Computed values

AuSiSn$_2$Sr (space group I4mm) by HSE06 (remark: without LO-TO splitting) -> highest zone-center phonon 327 cm⁻¹
Li2ZnSnS3Se (space group P1) by PBEsol (remark: without LO-TO splitting) -> highest zone-center phonon 379 cm⁻¹
FH$_4$Li$_5$ (space group R$\bar{3}$m) by PBEsol (remark: without LO-TO splitting) -> highest zone-center phonon 1107 cm⁻¹
Ca$_2$Cu$_2$Sn (space group Cmmm) by PBEsol (remark: without LO-TO splitting) -> highest zone-center phonon 196 cm⁻¹
GeO (germanium monoxide) (space group I4/m) by r2SCAN+rVV10 (remark: without LO-TO splitting) -> highest zone-center phonon 624 cm⁻¹
B$_2$Y$_3$ (space group R$\bar{3}$m) by rVV10 (remark: without LO-TO splitting) -> highest zone-center phonon 457 cm⁻¹
Na2ZnSiTe4 (space group I-4) by PBEsol (remark: without LO-TO splitting) -> highest zone-center phonon 354 cm⁻¹
InGaAlN3 (space group P63mc) by PET-MAD-S 1.6 (machine-learned potential) (remark: without LO-TO splitting) -> highest zone-center phonon 783 cm⁻¹